Simulation summary

Formula  Space group  System  Method  Remark  Result
SnZnS2  P4/mmm  -  LDA  doubtful  near-Fermi-level density of states (DOS, window half-width ≈ 0.2 eV) 0.322 states/eV per atom
Nb2MoSi6  C222, no. 21  -2.25% (001) biaxial strain, out-of-plane dimension fixed  GGA-PBEsol  -  near-Fermi-level density of states (DOS, window half-width ≈ 0.2 eV) 0.366 states/eV per atom; strain energy E_s 22.41 meV per atom; mean in-plane normal stress in the tension-positive convention -11.68 GPa